First-principles data

Fe₃O₂F₄ in C2/m
functional: r2SCAN+U
Fe–O nearest-neighbor distance: 1.90 angstrom
Fe–F nearest-neighbor distance: 2.00 angstrom

Rb4PoSe in P4/mmm
functional: r2SCAN+rVV10
heat of formation: -1.1 eV per atom